Simulation summary

Q: What does revTPSS give for GaAl2P3 (Pmn2_1) (remark: doubtful: it includes the strain energy of another functional's geometry)?
A: The formation energy is -0.52 eV per atom.